crystal	space group	case	functional	density of states within about 0.4 eV of the Fermi level [states/eV per atom]
Mo₃Ir	#223	Hf_{Mo}, doped with 16.7% hafnium	AM05	0.988